DFT results

According to r2SCAN+rVV10, the SrNiIn₄(1 1 0) surface [Cmcm, no. 63] (4.3 Å film) has a surface energy of 0.99 J/m².